formula; symmetry; system; method; remark; result
Mo; Im-3m; free-standing 1.01 nm diameter [100] nanowire, 16 atoms per repeat, 300 K, current along the wire; PBEsol on rescaled r2SCAN geometries; not checked against measurements; "conductance in the ballistic limit 14.7 G₀; ballistic conductance per unit area 1.45 ×10¹⁵ S/m²; Sharvin conductance per unit area relative to the bulk value 1.11; ratio of electrical conductivity to that of the bulk for a common constant relaxation time 0.727"
SO₂ adsorbed on H-terminated Si(100)-(2×1) with one H per dimer atom; -; adsorbed without dissociation, 0.85/nm²; r2SCAN+rVV10; at best metastable, as a reacted form is lower in r2SCAN+rVV10; "q_ads (Bader, net) -0.08 e; change in vacuum level on adsorption 0.08 eV"
S-doped wurtzite ZnO (2.08% anion substitution); -; relaxed lattice, Zn₄₈O₄₇S simulation cell, single ferroelectric domain; r2SCAN+rVV10; -; "e33^clamped-ion -0.68 C/m²; internal-strain contribution to the piezoelectric constant e33 1.99 C/m²; clamped-ion elastic stiffness C33 310 GPa"
beta-Si3N4; P63/m; Ag on Si's site, net spin 4 μB at charge +1 and 3 μB at charge 0; DD-r2SCAN; "the spin is unsure; such values missed their lab check"; "reorganisation energy λ for q = +1, starting at the q = 0 equilibrium geometry 0.59 eV; SHR in charge state +1, from the geometry of charge state 0 11; effective phonon energy at charge +1, +1/0 configuration coordinate 40 meV; reorganisation energy λ for q = 0, starting at the q = +1 equilibrium geometry 0.64 eV; SHR in charge state 0, from the geometry of charge state +1 12; effective phonon energy at charge 0, +1/0 configuration coordinate 44 meV"
dissociative ionization of gaseous Ru(NH₂)₃ to Ru(NH₂)₂⁺ + NH₂ + 2e⁻ by electron impact; -; -; ωB97M-V//ωB97X-D3(BJ); not checked against measurements; reaction threshold energy from thermochemistry at 0 K 10.58 eV
hexagonal PdTiGe; P-62m; r2SCAN lattice parameters and atomic positions; r2SCAN + Boltzmann transport with a constant relaxation time; "this method missed its lab check on Hall coefficients for a constant mean free path; the mean Hall coefficient's sign depends on the scattering that is assumed"; "ordinary Hall coefficient for B ∥ a and ωcτ ≪ 1 at 295 K (RH < 0 for electrons) 23.8 ×10⁻¹⁰ m³/C; weak-field ordinary Hall constant at 295 K for a c-axis field (positive if hole-like) 20.3 ×10⁻¹⁰ m³/C; ordinary RH at 295 K (low-field limit, directional average, negative if electron-like) 22.6 ×10⁻¹⁰ m³/C"
bulk CoCl2; R-3m; etch reaction CoCl2(s) + C2H6(g) → CoCl(C2H5)(g) + HCl(g); HSE06-D3(BJ)//r2SCAN+rVV10; "only r2SCAN+rVV10 has a lab check's verdict; another spin state is close in energy"; overall reaction energy per removed atom 4.33 eV
SiCl adlayer on the Si-terminated IrSi(011) surface (axes b < a < c); -; A = 1.57 nm²; optB88-vdW//rev-vdW-DF2; not checked against measurements; "integral formation energy per adsorbate at 0.6 nm⁻² coverage, vs. SiH₄(g), HCl(g) and H₂(g) -1.80 eV; integral formation energy per adsorbate at 2.5 nm⁻² coverage, vs. SiH₄(g), HCl(g) and H₂(g) -2.06 eV; integral formation energy per adsorbate at 3.8 nm⁻² coverage, vs. SiH₄(g), HCl(g) and H₂(g) -2.05 eV; integral formation energy per adsorbate at 5.1 nm⁻² coverage, vs. SiH₄(g), HCl(g) and H₂(g) -2.03 eV; integral formation energy per adsorbate at 5.7 nm⁻² coverage, vs. SiH₄(g), HCl(g) and H₂(g) -1.93 eV; integral formation energy per adsorbate at 6.4 nm⁻² coverage, vs. SiH₄(g), HCl(g) and H₂(g) -1.84 eV"